Computed values

compound & symmetry & system & theory & generalized coordinate change ΔQ, charge states +1/0 [amu^½ Å] & peak atomic displacement for the +1/0 charge-state pair [Å] \\
\hline
diamond cubic Si & Fd-3m & Sn on Si's site next to interstitial Cu, net spin 0 μB at charge +1 and 1 μB at charge 0 & DD-r²SCAN & 0.28 & 0.01 \\